Computed values

Crystal	Space group	Case	Theory	Remark	Highest optical phonon frequency at Γ [cm-1]
Ga2GeTe	I-42d	at 4 GPa	HSE	without LO-TO splitting	316
Sc2Ni2Pb	Immm	-	r²SCAN	without LO-TO splitting	260